DFT results

Co4Pt6Ni2CuAu3 (P1, no. 1) / HISS / electronic DOS in a window of about ±0.4 eV centered on the Fermi energy: 0.264 states/eV per atom / spin polarization P close to the Fermi level: -13.80 % / maximum spin magnetic moment on a single atom: 2.335 μ_B